Formula; Symmetry; Case; Theory; Remark; Result
two-layer pseudowollastonite (CaSiO3); -; -; DD-PBE0; -; "calculated widest DOS gap near the Fermi level EF 8.453 eV; calculated E_gap (HOMO-LUMO) 8.453 eV"
PtCo4Mn3; P-4m2; -; PBEsol; doubtful; "average DOS within approximately ±0.4 eV of the Fermi level 1.155 states/eV per atom; degree of spin polarisation around EF -33.98 %; highest spin moment of any atom 2.858 Bohr magnetons"
Pd7SnTe8; Cm; far pair; rev-vdW-DF2; doubtful: it includes the strain energy of another functional's geometry; binding energy Eb of the defect pair (negative for attraction) 0.123 eV
Pt6Y2Si; R-3m; -; r2SCAN; -; "length of lattice vector a 5.621 angstrom; unit-cell edge length c 17.39 angstrom; density 14.41 g/cc; average nearest-neighbor distance 2.514 angstrom; mean nearest-neighbor distance dNN(Pt) 2.395 angstrom"